First-principles data

Task: estimate the r²SCAN on HSE06 geometries result for an interstitial Li atom paired with B on the Si site in α-quartz O2Si in No. 154 (q = -1, S = 1/2, approximately C1 symmetry) (remark: this charge is never the stable one).
Answer: net spin on all the B atoms 0.00 electrons, net spin on all the Li atoms 0.18 electrons, net spin on all the O atoms 0.39 electrons and net spin on all the Si atoms 0.42 electrons